Calculated properties

Within r2SCAN+rVV10, Ca2MgSbAs in Cmc21 (at 600 K) is found to have a size of cubic forces relative to harmonic forces in per cent for classical thermal motion of 26, a 100 × τ_4ph⁻¹/τ_total⁻¹ for heat-carrying modes of 8 and a percentage of lattice thermal conductivity from wave-like tunnelling of 10.